{"formula": "saddle point for S migration into the Si/Ti-terminated (0001) surface of Ti5Si3", "case": "2.1 S atoms per nm², between the lowest-energy surface and subsurface (depth ≤ 2.15 Å) sites", "xc": "rev-vdW-DF2", "S vibrational frequency (lower of two transverse modes, frozen lattice) [cm-1]": 291, "ν⊥(S) (higher of two modes perpendicular to the path, fixed host) [cm-1]": 518}
{"formula": "a-In-Zn-O (cation ratio In:Zn = 5:1)", "case": "H atom (of a hydroxyl; nearest O at 0.993 and 1.79 Å; its O has In at 2.12 Å (which has 5 O), In at 2.21 Å (6 O)) at interstitial H (charge +1; as a hydroxyl; nearest metals In at 2.6 Å, In at 2.7 Å, In at 2.8 Å, In at 2.9 Å and In at 3.1 Å)", "xc": "r²SCAN", "remark": "such values missed their lab check, which had only other elements; a learned potential made the glass", "²H quadrupole coupling C_Q (eQV_zz/h) [MHz]": 0.214, "electric field gradient asymmetry parameter": 0.07}
{"formula": "rutile GeO2", "case": "germanium-site zinc, charge -1, spin 1/2, about D2h symmetry, nucleus: Zn with 6 O at 1.95 to 2.02 Å, part of the defect and with the most spin", "xc": "HSE06", "eQV_zz/h (⁶⁷Zn) [MHz]": -41.2, "asymmetry parameter η": 0.38, "atomic spin population (Voronoi partitioning) [electrons]": 0.189, "s-projected spin magnetization within the atom's PAW sphere [electrons]": -0.017, "site-projected net spin of p character (PAW sphere) [electrons]": -0.020, "d contribution to the site's PAW-sphere spin magnetisation [electrons]": 0.224}
{"formula": "AlN", "case": "complex formed by aluminum-site zirconium and aluminum-site zirconium, charge -1, spin 1/2, about Cs symmetry, nucleus: Al with 4 N at 1.87 to 1.89 Å, 2.82 Å from the atom with the most spin, mean of 2 alike", "xc": "PBEsol on HSE06 geometries", "aluminum-27 nuclear quadrupole coupling eQV_zz/h [MHz]": -3.35, "atomic spin population (Voronoi partitioning) [electrons]": 0.043}
{"formula": "alpha-quartz SiO2", "sg": "P3221", "case": "Hf on Si's site next to interstitial Cu, charge +2, spin 1/2, about C1 symmetry, nucleus: O with 1 Si at 1.65 Å, 1 Hf at 2.00 Å and 1 Cu at 2.08 Å, 2.08 Å from the atom with the most spin", "xc": "PBEsol on HSE06 geometries", "¹⁷O A_iso [MHz]": -32.5, "¹⁷O anisotropic hfi parameter (A∥ − a)/2 [MHz]": -14.0, "¹⁷O quadrupole coupling constant [MHz]": 3.77, "atomic spin population (Voronoi partitioning) [electrons]": 0.082}
{"formula": "amorphous HfO2 with 6.7 F atoms/nm²", "case": "surface Hf atom (bonded to 5 O and F, and to Cl of the adsorbate; 3.4 Å below the adsorbate-free surface's top heavy atom) beside intact adsorbed TaCl5, coverage 0.84 × 10¹⁴ cm⁻²", "xc": "r²SCAN ΔSCF on r²SCAN+rVV10 geometries", "remark": "its lab check passed, but had no case like this; one small patch, and a learned potential made the glass; the surface is metastable, as it has a lower form; its calibration, in a metal, may not carry over; less sure for a transition metal in a compound", "Hf 4f7/2 core-level binding energy (CLBE, from the surface's pre-adsorption vacuum level, aligned to one measured peak) [eV]": 22.44}
{"formula": "SiCl2I2* dissociation to SiClI2* + Cl* on the CoSi2(110) surface exposing both Co and Si", "xc": "harmonic transition-state theory on rev-vdW-DF2", "remark": "this method missed its lab check on barriers", "log10(kf/s⁻¹) at 200 °C": 7.9, "log10(kf/s⁻¹) at 300 °C": 8.9, "log10(kf/s⁻¹) at 400 °C": 9.6, "300 °C reverse rate constant per site at unit coverages, log10(k/s⁻¹)": -1.3, "log10 γ at 300 °C, γ = reaction probability per gas-surface collision": -0.3}
{"formula": "ZrO2, tetragonal, S.G. P42/nmc, cation sites 3.12% Ba and 6.25% Nb", "case": "0 GPa, Zr29Nb2BaO64 quasirandom supercell, single configuration", "xc": "HSE06 on r²SCAN+rVV10 geometries", "remark": "the same calculation in r2SCAN+rVV10 missed its lab check", "total energy relative to the ferroelectric orthorhombic phase (Pca21) [meV per formula unit]": 16.2}
{"formula": "H/Si0.5Ge0.5(100)-(2×1) at a coverage of one H on each dimer atom", "case": "etch step (*Ge)(*Si)GeF2 + HF(g) + H2O(g) → (*Ge)GeF3 + *SiH + H2O(g) (HF breaking the Ge-Si back bond, with H2O as the proton's relay; once the site has reacted with 1 HF), the Ge atom with initial neighbours F 1.75 Å, F 1.77 Å, Si 2.39 Å, Ge 2.43 Å, cleaving its 2.39 Å bond, 1.22 nm² slab cell", "xc": "r²SCAN+rVV10", "remark": "its k-points omit Γ, so the gap may be too wide; one random arrangement of the alloy", "vacuum-referenced highest occupied eigenvalue of the slab prior to the step [eV]": -5.43, "vacuum-referenced lowest unoccupied eigenvalue of the slab prior to the step [eV]": -3.69, "E_HOMO − E_vac of the slab (after the step, any gaseous product desorbed) [eV]": -5.68}
{"formula": "interstitial B at the Σ5 (210)[001] symmetric tilt grain boundary in CsCl-type NiAl", "case": "boundary area 0.37 nm² per boron atom, laterally clamped tension normal to the boundary at 0 K, bicrystal with 88 sites, least width 5.7 Å, boundary spacing 14 Å, clean bicrystal length as gauge length, tension counted positive", "xc": "RPBE", "normal stress at 0% strain [GPa]": -1.6, "normal stress at 3% strain [GPa]": 4.3, "normal stress at 6% strain [GPa]": 8.8, "normal stress at 9% strain [GPa]": 12.7, "normal stress at 12% strain [GPa]": 15.7, "normal stress at 13.5% strain [GPa]": 16.4}
{"formula": "GaP (F-43m) with Se replacing 1.56% of the P atoms (3.9×10²⁰ cm⁻³)", "case": "neutral dopants in a periodic supercell, undoped r2SCAN lattice parameters, without SOC", "xc": "r²SCAN", "remark": "not checked against measurements", "EF relative to the CB edge (undoped host, rigid bands, equal number of added electrons) [eV]": 0.141, "density of states at EF with the host bands unperturbed and EF shifted to give the same electron concentration [per eV per cm³]": 4.3e+21}
{"formula": "4H-CSi", "case": "silicon-site platinum, 4H polytype, charge 0, spin 1, on the hexagonal site of Si, about Cs symmetry, nucleus: C with 3 Si at 1.85 to 1.86 Å and 1 Pt at 2.06 Å, 2.06 Å from the atom with the most spin", "xc": "HSE06", "remark": "the ground state is unsure", "¹³C isotropic hyperfine parameter a_iso [MHz]": 16.8, "axial component b of the carbon-13 hyperfine tensor (A∥ = a + 2b) [MHz]": 10.7, "atomic spin population (Voronoi partitioning) [electrons]": 0.264, "s-projected spin magnetization within the atom's PAW sphere [electrons]": 0.009, "site-projected net spin of p character (PAW sphere) [electrons]": 0.131}
{"formula": "second saddle point along the reaction path for Zr–O bond rupture by HF in water-solvated Zr(OH)F2-OZr(OH)3 (cluster model for ZrO2)", "case": "3 further explicit waters, etchant at 1 mol/L, a path on which the metal first binds the new group; at this point: H transfer", "xc": "B3LYP-D4/C-PCM", "Zr-O bond distance (bond to the leaving group) [Å]": 2.019, "imaginary frequency magnitude [cm-1]": 1221}
{"formula": "an antiparallel bilayer of MgBr2 on HfSe2 midway between AbC AcB and AbC BaC stacking", "case": "sites lettered from the bottom, anions in capitals, strained to a common lattice", "xc": "rev-vdW-DF2", "remark": "not checked against measurements; sensitive to the choice of valence shells", "energy referenced to the AbC AcB stacking order [meV per unit cell]": 15.64, "interlayer spacing d (between the facing atomic planes) [Å]": 3.315}
{"formula": "bare GaN(10-10)", "case": "C atom (in C4H10AlO; bonded to 3 H and Al) of reacted AlMe2(OiPr) (split into C4H10AlO (on Ga and N) and CH3 (on Ga)), coverage 1.01 per nm²", "xc": "r²SCAN on r²SCAN+rVV10 geometries", "remark": "other products may be lower", "C Bader charge (ground state) [e]": -0.66, "Bader charge of C with the core hole (hole charge included) [e]": -1.37, "increase in the adsorbate's Bader electron population with the core hole (an overestimate of the charge transfer)": 0.19}
{"formula": "Si-terminated TaSi2(10-12) with one Ta atom 3.3 Å below the surface replaced by Pd", "xc": "rev-vdW-DF2", "remark": "this method missed its lab check on pure metals", "Pd-for-Ta substitution energy vs. solid palladium and tantalum [eV]": 1.38, "seg. energy (ref. like site at depth 4.2 Å, negative favors this site) [eV]": -0.44}